First-principles data

- CeCu2P4YZn2 (space group #6), 1 + 1 superlattice: r2SCAN density of states N(E) averaged over approximately EF ± 0.4 eV 0.529 states/eV per atom, spin polarization near the Fermi level 83.63 %, maximum local spin moment 0.725 Bohr magnetons
- CN2NbV2 (space group #38): PBEsol density of states N(E) averaged over approximately EF ± 0.4 eV 0.371 states/eV per atom
- Pd2PtSnTe4 (space group #6), 1 + 1 superlattice: PBE density of states N(E) averaged over approximately EF ± 0.4 eV 0.514 states/eV per atom
- BaCaNbO6Zr (space group #38), 2 + 2 superlattice: LDA density of states N(E) averaged over approximately EF ± 0.4 eV 0.143 states/eV per atom
- CoCu (space group #164): LDA density of states N(E) averaged over approximately EF ± 0.4 eV 0.650 states/eV per atom, spin polarization near the Fermi level -50.19 %, maximum local spin moment 1.665 Bohr magnetons
- AgCo2CuSn4 (space group #10): PBEsol density of states N(E) averaged over approximately EF ± 0.4 eV 0.629 states/eV per atom
- Ge2MoSi2Zr (space group #38): PBE density of states N(E) averaged over approximately EF ± 0.4 eV 0.418 states/eV per atom
- ordered NiGe0.5Si0.5 (space group #26): WC density of states N(E) averaged over approximately EF ± 0.4 eV 0.286 states/eV per atom
- ZrSnSe2S2 (space group Cmmm), 3 + 3 superlattice: PBE density of states N(E) averaged over approximately EF ± 0.4 eV 0.206 states/eV per atom
- GePdPtSi (space group #26), 1 + 1 superlattice: r2SCAN density of states N(E) averaged over approximately EF ± 0.4 eV 0.241 states/eV per atom
- As4Mg3Sb2 (space group #215): PBEsol density of states N(E) averaged over approximately EF ± 0.4 eV 0.265 states/eV per atom
- Be8Cu2MgCd (space group P-4m2), 2 + 2 superlattice: PBEsol density of states N(E) averaged over approximately EF ± 0.4 eV 0.191 states/eV per atom
- HfRe2V2Zr (space group #44), 1 + 1 superlattice: PBE density of states N(E) averaged over approximately EF ± 0.4 eV 0.627 states/eV per atom
- VMoSSeTe2 (space group P3m1), 1 + 1 superlattice: PBE density of states N(E) averaged over approximately EF ± 0.4 eV 0.303 states/eV per atom, spin polarization near the Fermi level -27.87 %, maximum local spin moment 1.042 Bohr magnetons
- ordered Zr0.5Ti0.5Si (space group #31): PBE density of states N(E) averaged over approximately EF ± 0.4 eV 0.386 states/eV per atom
- Ag2CoCu4Ni (space group #129), 2 + 2 superlattice: PBEsol density of states N(E) averaged over approximately EF ± 0.4 eV 0.799 states/eV per atom, spin polarization near the Fermi level -44.53 %, maximum local spin moment 1.476 Bohr magnetons
- TcNi (space group P4/nmm), 2 + 2 superlattice: PBE density of states N(E) averaged over approximately EF ± 0.4 eV 1.281 states/eV per atom, Drude plasma energy ħω_p averaged over directions 6.862 eV, free-carrier plasma energy in the ab plane 7.325 eV, free-carrier plasma energy in the c direction 5.827 eV, (ρλ)_avg over directions 4.573 10⁻¹⁶ Ω m², in-plane ρλ product 4.109 10⁻¹⁶ Ω m²
- CeYCu4Si2Ge2 (space group P4mm), 1 + 1 superlattice: r2SCAN density of states N(E) averaged over approximately EF ± 0.4 eV 0.662 states/eV per atom, spin polarization near the Fermi level 50.63 %, maximum local spin moment 0.501 Bohr magnetons
- ordered Hf0.5Ti0.5Ge (space group #51): PBE density of states N(E) averaged over approximately EF ± 0.4 eV 0.529 states/eV per atom
- Co2GeNiPdSi3 (space group #6), 1 + 1 superlattice: WC density of states N(E) averaged over approximately EF ± 0.4 eV 0.391 states/eV per atom
- CaO6ReScSr (space group #216), 1 + 1 superlattice: r2SCAN density of states N(E) averaged over approximately EF ± 0.4 eV 0.246 states/eV per atom
- rhombohedral antimony (space group #166): PBEsol+D3 (remark: doubtful: the k-mesh, or the interpolation on it, may be too coarse) density of states N(E) averaged over approximately EF ± 0.4 eV 0.176 states/eV per atom
- AsCo2Mn2Sb (space group #115), 2 + 2 superlattice: r2SCAN (remark: doubtful) density of states N(E) averaged over approximately EF ± 0.4 eV 0.527 states/eV per atom, spin polarization near the Fermi level 66.42 %, maximum local spin moment 3.706 Bohr magnetons
- AgAs2AuEuSr (space group #156), 1 + 1 superlattice: rSCAN density of states N(E) averaged over approximately EF ± 0.4 eV 0.573 states/eV per atom, spin polarization near the Fermi level 75.79 %, maximum local spin moment 6.521 Bohr magnetons